DFT results

Q: What does r²SCAN give for C1 La2 Se1 (R-3m)?
A: The sunlight absorbed by an opaque piece is 70 %, the daylight through a 10 nm film is 60 %, the width of hyperbolic range is 0.00 eV and the mean interband ε2 from 800 to 2500 nm is 7.5.

Task: estimate the r2SCAN+U+rVV10 result for Mg2NiCl6 (C2/m).
Answer: net moment 0.00 μB per atom

Task: estimate the r²SCAN result for As3 La1 Si1 (Pna2_1).
Answer: mean Bader charge (La) 1.69 e, mean Bader charge (Si) 1.38 e and mean Bader charge (As) -1.02 e

Task: estimate the r²SCAN result for Ac1 Ga1 Pd1 (P-6m2).
Answer: resistivity times mean free path along worst axis 13.6 ×10⁻¹⁶ Ω m²

Task: estimate the r2SCAN+rVV10 result for Sn-119 Moessbauer spectrometry of vacancy-ordered double perovskite Cs2SnI6.
Answer: isomer shift against CaSnO3 or SnO2 (Sn) 1.44 mm/s and quadrupole splitting (Sn) 0.00 mm/s

Task: estimate the r²SCAN result for Ag6 F8 Zn1 (R-3).
Answer: elastic constant (C11) 97.3 GPa, elastic constant (C12) 63.2 GPa, elastic constant (C13) 68.4 GPa, elastic constant (C33) 105 GPa, elastic constant (C44) 16.7 GPa and elastic constant (C14) -5.5 GPa

Task: estimate the HSE result for Br6 Cd1 Ge1 Rb2 (R-3).
Answer: theoretical band gap 2.19 eV

Q: What does r²SCAN give for Ca1 Ga4 Pd1 (Pmma)?
A: The quadrupole coupling size (Pd) is 32.3 MHz and the highest NQR line (Pd) is 8.91 MHz.

Q: What does r2SCAN+rVV10 give for In2 Te6 Y3 (C2/m)?
A: The states at the Fermi level per eV per atom of its element (Y 4d) is 0.28, the states at the Fermi level per eV per atom of its element (In 5s) is 0.72, the states at the Fermi level per eV per atom of its element (In 5p) is 0.021, the states at the Fermi level per eV per atom of its element (Te 5s) is 0.017 and the states at the Fermi level per eV per atom of its element (Te 5p) is 0.26.

Q: What does r2SCAN+rVV10 give for Sn3SeS2 (P-3m1)?
A: The states at the Fermi level is 0.015 per eV per atom.

Q: What does r2SCAN+rVV10 shifted to the HSE06 gap give for As2 Ba1 Sn1 (I-42d)?
A: The refractive index at long wavelengths is 3.29, the electronic permittivity is 10.8, the refractive index at 589 nm is 4.21, the birefringence at long wavelengths is 0.406, the birefringence at 589 nm is 0.625 and the onset of direct absorption at 1 per μm is 1.18 eV.

Q: What does r2SCAN+rVV10 give for C11H6ClN4O3Re (P-1)?
A: The field gradient Vzz (Re) is 14.3 ×10²¹ V/m², the field gradient's asymmetry (Re) is 0.22, the quadrupole coupling size (Re) is 670 MHz, the highest NQR line (Re) is 199 MHz, the field gradient Vzz (Cl) is 13.5 ×10²¹ V/m² and the field gradient's asymmetry (Cl) is 0.15.